{"formula": "PbSn3O4", "sg": "P4mm", "xc": "PBE+D3(BJ)", "calculated Eg [eV]": 0.22}
{"formula": "Mg3Si2GeN3P3", "sg": "P31m, #157", "xc": "PBEsol", "static dielectric constant κ": 10.6}
{"formula": "Al3Zr", "sg": "C2/m, #12", "case": "W-on-Zr substitution, 1 in 8", "xc": "r2SCAN", "a-axis length [Å]": 5.614, "length of lattice vector b [Å]": 5.613, "c lattice constant [Å]": 9.007, "mean distance between the dopant and its 12 nearest neighbours [Å]": 2.842, "lattice volume change on a per-atom basis [%]": -2.012}
{"formula": "Mg2BaP2", "sg": "P-3m1, #164", "xc": "TPSS", "calculated largest energy gap near the Fermi level [eV]": 1.186, "calculated electronic gap between occupied and empty levels [eV]": 1.186}